NiRuSi<sub>2</sub> [P4mm] | vdW-DF2 | ρλ figure of merit for basal-plane transport 21.13 10⁻¹⁶ Ω m² | ρλ product along [001] 12.87 10⁻¹⁶ Ω m²
tetragonal germanium phosphide | DFT (PBEsol) | ρλ figure of merit for basal-plane transport 7.791 10⁻¹⁶ Ω m² | ρλ product along [001] 56.69 10⁻¹⁶ Ω m²
MoSi [P4/nmm] | N12 | ρλ figure of merit for basal-plane transport 16.17 10⁻¹⁶ Ω m² | ρλ product along [001] 20.92 10⁻¹⁶ Ω m²
AgO [P42/mmc] | BEEF-vdW | ρλ figure of merit for basal-plane transport 23.09 10⁻¹⁶ Ω m² | ρλ product along [001] 13.39 10⁻¹⁶ Ω m²